tetragonal magnesium difluoride (MgF2) (#136), rutile-type structure, shear on (001) along [010], other stresses relaxed
functional: DFT (r2SCAN)
remark: not checked against measurements; the crystal gives way abruptly
engineering shear strain at the peak stress: 35 %

MoP (P-6m2), WC-type structure, in shear on (0001) along [1-100], other stresses relaxed
functional: DFT (PBEsol)
remark: not checked against measurements
engineering shear strain at the peak stress: 17.5 %

SnO2 (P42/mnm), rutile-type structure, in shear on (010) along [001], other stresses relaxed
functional: DFT (r2SCAN)
remark: not checked against measurements; another distortion may set in much earlier
engineering shear strain at the peak stress: 43.8 %

orthorhombic iridium monosilicide (IrSi) (#62), structure type MnP, b < a < c, shear plane (100), shear direction [010], all other σij = 0
functional: DFT (r2SCAN)
remark: not checked against measurements
engineering shear strain at the peak stress: 14 %

hexagonal beryllium monoxide (BeO) (#186), wurtzite phase, under pure shear stress on the (0001) plane in the [2-1-10] direction
functional: DFT (r2SCAN)
remark: not checked against measurements
engineering shear strain at the peak stress: 31.5 %